Calculated properties

Formula, Space group, Case, Functional, Remark, Result
NiAl, Pm-3m, "randomly placed Ta atoms on Al sites, 2.8 per 100 lattice sites, or 6% of the Al sites, begun with parallel moments", DFT-PBEsol, -, typical Ta–Ta nearest-neighbor distance 4.52 Å; typical distance d(Ta–Al) to the closest Al atom 2.88 Å; typical distance d(Ta–Ni) to the closest Ni atom 2.49 Å; typical Al–Al nearest-neighbor distance 2.85 Å; typical distance d(Al–Ni) to the closest Ni atom 2.47 Å; typical Ni–Ni nearest-neighbor distance 2.84 Å
Ru60Ta15C25 with an amorphous structure, -, from a melt-quench simulation, DFT-PBEsol, some light atoms bonded to each other; a learned potential made the glass, typical nearest-neighbour Ta–Ta separation 3.05 Å; typical interatomic distance from tantalum to the closest carbon 2.20 Å; typical interatomic distance from tantalum to the closest ruthenium 2.61 Å; typical nearest-neighbour C–C separation 2.99 Å; typical interatomic distance from carbon to the closest ruthenium 2.00 Å; typical nearest-neighbour Ru–Ru separation 2.59 Å